With harmonic transition-state theory on rev-vdW-DF2, we obtain for the reaction Rh(cod)(Cp)* → Rh(Cp)* + cod* on Rh(111) precovered with 7.6 CO per nm² (1.57 nm² cell, cod: 1,5-cyclooctadiene) (remark: this method missed its lab check on clean surfaces' barriers; the barrier may be too high, as the path starts above the reactants' lowest state; DFT didn't follow the whole path; may be too fast, as any rise to the separated fragments isn't counted) a log10 of the forward rate constant in s⁻¹ (200 °C) of -10.6, a log10 of the forward rate constant in s⁻¹ (300 °C) of -6.5 and a log10 of the forward rate constant in s⁻¹ (400 °C) of -3.6.

Calculations on SiCl4(ads) → SiCl3(ads) + Cl(ads) on tetragonal MoSi2(112) (Si termination, Cl precoverage 8.1 nm⁻²) (in-plane cell area 1.24 nm²) with harmonic transition-state theory on optB88-vdW//rev-vdW-DF2 (remark: the same calculation in rev-vdW-DF2 missed its lab check on clean surfaces' barriers; the surface itself rearranges; the layer has a lower arrangement that the search missed; the saddle has no imaginary mode on a rigid slab; the layer rearranges into a higher form than its reference, and a lower one may exist; may include a further rebuilding of the surface; the saddle is mainly another motion than the bond's breaking; may be too fast, as any rise to the separated fragments isn't counted) yield a log10 of the forward rate constant in s⁻¹ (200 °C) of -14.5, a log10 of the forward rate constant in s⁻¹ (300 °C) of -9.9 and a log10 of the forward rate constant in s⁻¹ (400 °C) of -6.6.